crystal	symmetry	case	theory	remark	result
MnPdCoCu5	#25	-	PBEsol	-	volume 11.9 Å³/atom
Ge2BiSbTe5	#8	-0.75% biaxial strain parallel to (001)	r2SCAN+rVV10	-	theoretical smallest direct gap 0.304 eV
Sc2Te2ClI	#156	-	PBE+D3(BJ)	-	density 4.752 g/cm³; mean distance to the nearest neighbour 2.802 Å; lattice constant a 3.979 Å; lattice constant c 12.93 Å; mean distance from the Sc site to its 6 nearest neighbours 2.829 Å
MoTe2	-	atomically thin sheet, uniaxially strained in-plane by +2%, normal to a shortest lattice vector	PBE	-	work function 4.47 eV
VMoN2	#166	-	PBE	doubtful	density of states within about 0.2 eV of the Fermi level 0.831 states/eV per atom; mean Fermi velocity 3.929 10⁵ m/s
GeSi2C2Sn	#44	-	LAK	-	density of states within about 0.2 eV of the Fermi level 0.264 states/eV per atom
Sr2TiNbO6	#123	-	PBEsol	-	volume 12.4 Å³/atom
ordered AlP0.25As0.75	#8	at the lattice parameters of Ga4PAs3	HSE06+D3(BJ)	-	theoretical smallest direct gap 2.472 eV